DFT results

| crystal | case | theory | remark | log10 of the number of barrier crossings per second per free site from the gas at 1 Torr and 100 °C | log10 of the number of barrier crossings per second per free site from the gas at 1 Torr and 200 °C | log10 of the number of barrier crossings per second per free site from the gas at 1 Torr and 300 °C | log10 of the number of barrier crossings per second per free site from the gas at 1 Torr and 400 °C | lg(k/s⁻¹) for passage over the barrier from the adsorbed state at 100 °C | lg(k/s⁻¹) for passage over the barrier from the adsorbed state at 200 °C |
|---|---|---|---|---|---|---|---|---|---|
| (101)-oriented alpha-cristobalite SiO2 with a silanol number of 4.9 OH/nm2 (all single silanols) | reaction O-Ta(NtBu)(NMe2)2* + NH3 → O-Ta(NtBu)(NH2)(NMe2)* + HNMe2 (co-reactant's ligand exchange; following O-H* + Ta(NtBu)(NMe2)3 → O-Ta(NtBu)(NMe2)2* + HNMe2; the grafted Ta is bonded to one O of the surface), 1.63 nm² supercell | transition-state theory on HSE06-D3(BJ)//r²SCAN+rVV10 | r2SCAN+rVV10 missed its lab check on barriers; a lower path may exist | -2.1 | -1.3 | -0.7 | -0.3 | 2.6 | 4.8 |